DFT results

Formula  Symmetry  Case  Functional  Remark  Result
In3GaAs3Sb  Amm2  neutral Ga antisite on the In site (next to 4 As), 32-atom cell  HSE  -  calculated widest gap near the Fermi level 0.247 eV; calculated gap between filled and empty levels 0.247 eV
Pt5Pd7  Cm  Ag substituting for Pd (site 4 of 7), 1 in 21  GGA-PBEsol  -  density of states within about 0.4 eV of the Fermi level 1.563 states/eV per atom
Ag2Cu3  P42/m  neutral Cu vacancy (next to 4 Ag and 8 Cu), 30-atom cell  r²SCAN  -  mean outward shift of the defect site's first shell of neighbours -0.012 Å; largest shift of a host atom 0.162 Å
Ti2Co3Ga  P-3m1  (10-10) surface, 7.1 Å film  r²SCAN+rVV10  doubtful  calculated band gap 0.00 eV
BaAgSi  Immm  -  r²SCAN  -  density of states within about 0.2 eV of the Fermi level 0.605 states/eV per atom
PdGa3  -  (100) slab, about 8 Å thick  HSE  doubtful  density of states within about 0.2 eV of the Fermi level 0.271 states/eV per atom
Sc2InAl2N5  Imm2  (010) surface, 6.6 Å film  HSE  -  surface energy 1.03 J/m²
Ba2Ag  -  (100) slab, about 12 Å thick, with Cu for the outermost Ag  HSE  -  density of states within about 0.2 eV of the Fermi level 0.850 states/eV per atom
K2Po  Fm-3m  -  PET-MAD-S 1.6 (machine-learned potential)  -  energy of formation -1.12 eV per atom
TaAlB  Cmcm  -  r²SCAN  -  volume 12.4 Å³ per atom
ZrPd5As  P4/mmm  neutral As vacancy, 28-atom cell  GGA-PBEsol  -  density of states within about 0.4 eV of the Fermi level 0.244 states/eV per atom
L12 Fe3Ga  Pm-3m  Zr substituting for Ga, 1 in 8  BEEF-vdW  -  density of states within about 0.4 eV of the Fermi level 0.681 states/eV per atom; spin polarisation near the Fermi level -54.77 %; net spin moment of the cell 54.67 μB; largest spin moment on one atom 2.369 μB
KCuS  Pnma  (001) surface, 12.4 Å film  PET-OMat-S (machine-learned potential)  -  surface energy 0.33 J/m²
CsCaI3  R-3c  (10-10) surface, 7.5 Å film  PET-OMat-S (machine-learned potential)  -  surface energy 0.14 J/m²
ZrNi5B2  Immm  (100) surface, 8.4 Å film  DFT-LDA  -  work function 4.66 eV
V5S8  C2/m  Te substituting for S (site 2 of 3), 1 in 16  r²SCAN  doubtful  lattice constant a 11.45 Å; lattice constant b 6.735 Å; lattice constant c 8.154 Å; mean distance from the doped site to its 3 nearest neighbours 2.673 Å; change in volume per atom 3.848 %
MoAl5  C2/c  Si substituting for Mo, 1 in 6  r²SCAN+D3(BJ)  -  density of states within about 0.4 eV of the Fermi level 0.324 states/eV per atom
Y4ScAu5  P4/mmm  -  SevenNet-l3i5 (machine-learned potential)  without LO-TO splitting  top optical phonon 196 cm⁻¹
Cd2Zn3SSe4  R3m  neutral Cd vacancy (next to 4 Se), 30-atom cell  BEEF-vdW  doubtful: the moment doesn't fit the electron count, so bands are partly filled on this k-mesh  net spin moment of the cell 0.531 μB; largest spin moment on one atom 0.079 μB
Sc2CoSnO6  R3  N substituting for O (site 1 of 2), 1 in 24  HSE  -  calculated gap between filled and empty levels 2.670 eV; net spin moment of the cell 13 μB; largest spin moment on one atom 3.011 μB
RuRh3Al4  Pmmm  neutral Ru vacancy, 32-atom cell  GGA-PBEsol  -  density of states within about 0.4 eV of the Fermi level 0.262 states/eV per atom
Ca2RhPt3  R-3m  neutral Ca vacancy, 24-atom cell, from the pure elements  HSE  doubtful: it includes the strain energy of another functional's geometry  defect formation energy 2.80 eV
ZrTi2Se6  C2/m  -  r²SCAN+D3(BJ)  -  volume 23.8 Å³ per atom
Au12AgIn3  Amm2  -  r²SCAN  -  density of states within about 0.4 eV of the Fermi level 0.287 states/eV per atom
AuCu2In4  C2/m  (100) surface, 7.1 Å film  HSE  -  calculated band gap 0.00 eV
Fe5Co  P-1  -  r²SCAN  -  net moment 2.51 μB per atom
CaScAuTe3  P21/m  (100) surface, 7.8 Å film  GGA-PBEsol  -  calculated band gap 0.00 eV
LiO  P42/mnm  substitutional Mg on the Li site, 1 in 16  DFT-LDA  doubtful: it includes the strain energy of another functional's geometry  substitution energy -0.89 eV
Cd6S5Se  R3  substitutional Zn on the Cd site (site 1 of 4), 1 in 12  MACE-MPA-0 (machine-learned potential)  -  substitution energy -0.23 eV
MgZrAl  P-62m  (10-10) surface, 20.4 Å film  r²SCAN  -  surface energy 1.60 J/m²
Hf2Ta3Si4  P21/c  (010) surface, 10.2 Å film  v2-sregTM  doubtful: the average over energy may be far from the value at the Fermi level itself, and can even change the other way  density of states within about 0.2 eV of the Fermi level 0.480 states/eV per atom
LaTaO4  I41/a  -  GGA-PBEsol  -  energy of formation -3.31 eV per atom